Calculated properties

formula	symmetry	functional	formation energy [eV/atom]
HgLi4SmTl4	P4/m, #83	r²SCAN	-0.3
GeP2	Pnma, #62	r²SCAN	0.0